r2SCAN on r2SCAN+rVV10 geometries gives a surface Ir atom (bonded to 9 Ir, and to C and W of the adsorbate; 0.2 Å above the adsorbate-free surface's top heavy atom; one of 2 alike) beside the adsorbed product of the step W(CO)6 → W(CO)5* + CO* on clean (111) surface of iridium (0.98 nm⁻² coverage) (remark: the product may have lower forms) a Bader atomic charge q(Ir) in the electronic ground state of -0.05 e and a q_Bader(Ir) with the core hole (hole charge included) of -0.19 e.
RPBE//r2SCAN+rVV10 predicts that the reaction 2 Sb (top layer) → Sb2(g) + a dimer vacancy (desorption of a group V dimer) at the two atoms of one dimer (bare Sb and bare Sb) on clean GaAs(001) beta2(2x4) (at a top dimer, A_cell = 2.55 nm²) (remark: not checked against measurements) has a reaction energy ΔEr to the isolated products of 2.63 eV.
PBEsol on HSE06 geometries gives the H-C pair (H_i–C_Ge) in Ge-I (at the measured lattice, charge 0, spin 1/2, about C3v symmetry, nucleus: Ge with 4 Ge at 2.44 to 2.45 Å, 5.98 Å from the atom with the most spin, mean of 3 alike) a net spin within the atom's Voronoi cell of 0.022 electrons.
HSE06 + a hydrogenic model with r2SCAN's band mass gives a K interstitial defect in zinc-blende GaSb (remark: an unsure finite-size correction; a lower state may be missing; spin-orbit coupling matters here, and is left out; this method missed its lab check) a (+/0) donor level above the valence band of 0.88 eV and a (+/0) donor level below the conduction band of 0.00 eV.
PBEsol ΔSCF on r2SCAN+rVV10 geometries predicts that a surface Mo atom (bonded to H and 10 Mo, and to B of the adsorbate; level with the adsorbate-free surface's top heavy atom; one of 3 alike) beside intact adsorbed BH3 on clean (110) surface of molybdenum (0.89 nm⁻² coverage) (remark: its lab check passed, but had no case like this) has a Mo 3d5/2 BE (vs. EF, one-point calibration to experiment) of 227.73 eV and a Mo 3d5/2 relative binding energy (substrate line set to zero) of -0.16 eV.
DD-RSH-CAM gives a Fe interstitial defect in bixbyite Dy2O3 (remark: a lower state may be missing; less sure for a partly filled d or f shell; the host's gap may be too wide; this method missed its lab check) a (0/-) acceptor level above the valence band of 6.53 eV and a (0/-) acceptor level below the conduction band of 0.20 eV.
r2SCAN on HSE06 geometries predicts that the Si-Fe pair (Si_Ga–Fe_Ga) in monoclinic Ga2O3 (charge +1, spin 5/2, on the Ga site with 4 O at a mean 1.84 Å and the Ga site with 6 O at a mean 2.00 Å, about Cs symmetry, nucleus: O with 2 Ga at 1.83 to 1.94 Å and 1 Fe at 1.95 Å, 1.95 Å from the atom with the most spin, mean of 2 alike) (remark: in a test radical the isotropic part was over 25% off the all-electron value) has an isotropic part of the ¹⁷O hyperfine tensor of -15.5 MHz and an axial component of the ¹⁷O hyperfine tensor, (A∥ − A_iso)/2 of -2.58 MHz.
PBEsol gives tin replacing niobium at the pure edge (1/2)⟨111⟩ dislocation in Nb (space group Im-3m, no. 229) (Burgers vector b = 1/2⟨111⟩, ξ = ⟨112⟩, glide on (110), linear defect density of 1 per 8.0 Å) a dNN(Sn) at the dislocation core of 2.85 angstrom, a Löwdin charge on Sn at the dislocation core of -0.41 e, a lowest-energy site to core center distance of 1.9 angstrom and an excess Voronoi cell volume at its preferred segregation site in the solute-free core of 12.2 %.